Calculated properties

BEEF-vdW run on La4Ni4Ge2AsP (space group Imm2) (remark: doubtful: it includes the strain energy of another functional's geometry) finished: mixing enthalpy with respect to P-6m2 La2Ni2GeAs and P-6m2 La2Ni2GeP = -1.122 meV per atom